With PBEsol, with HSE06's band energies, we obtain for Al3P3Si10 [Pmm2, orthorhombic] (carriers: holes) a mobility of holes along the most favourable axis, computed using full matrix elements of 820 cm²/(V s), a hole weighted mobility μ_w (mobility × DOS mass^(3/2)) of 320 cm²/(V s), a momentum scattering time of holes of 91 fs, a magnitude of the thermoelectric power α for hole doping of 10¹⁸ cm⁻³ within that model of 380 μV K⁻¹ and a hole density-of-states effective mass (HSE06 bands) of 0.83 m₀. With r2SCAN+rVV10, we obtain for digallium pentatelluride [I4/m, tetragonal] a calculated Kane energy at the minimum direct band gap of 1.12 eV. Calculations on the (010) surface of ordered Sn0.5Ge0.5S [P21, monoclinic] with r2SCAN+rVV10 yield a γ_surf of 0.43 J/m2. Calculations on monoclinic vanadium dioxide [P21/c, monoclinic] with r2SCAN+U yield a calculated minimum direct energy gap of 0.72 eV. Calculations on Ag2ZnSiO4 [P21] with DFT-r2SCAN yield an energy separation to the next conduction band at the CBM of 3.22 eV, a minimum energy spacing between the highest and second-highest valence bands near the band edge of 0.00 eV, a lowest hole effective mass in any crystal direction of 2.06 m₀, a m_h* along the heaviest direction of 45.85 m₀, an absolute VBM offset between spin channels of 0.00 eV and an energy separation between the highest and second-highest valence bands at the VBM k-point of 0.06 eV. With DFT-r2SCAN, we obtain for Zn(OH)2·H2O [R3] a volume of 9.9 Å^3/atom. Calculations on Mn2O6Ti [C2/m, monoclinic] with DFT-r2SCAN yield a bulk modulus K of 183 GPa. With strained cells' levels (r2SCAN, without spin-orbit coupling), we obtain for Ba3GaN3 [P21/c, monoclinic] (temperature: 900, bands: hse06, carriers: electrons, doping: 19) a deformation potential Ξ of the conduction band of 2.3 eV. Calculations on calcite lutetium borate [R-3c, rhombohedral] with DFT-r2SCAN (remark: without LO-TO splitting) yield an ω_max(Γ) of 1248 1/cm. With DFT-r2SCAN, we obtain for phenakite (beryllium silicate) (temperature: 300) a κ_L along c at room temperature (r2SCAN-BTE) of 81.01 W m⁻¹ K⁻¹ and a ratio of lattice thermal conductivity to coefficient of linear thermal expansion at room temperature (r2SCAN) of 19.57 MW/m. Calculations on the (001) surface of Fe2K2Mn3O10 [C2/m, monoclinic] with r2SCAN+U yield a γ_surf of 0.44 J/m2. Calculations on Ag7C2Ti3 [P-3m1, trigonal] with DFT-r2SCAN yield a formation enthalpy of -0.35 eV/atom.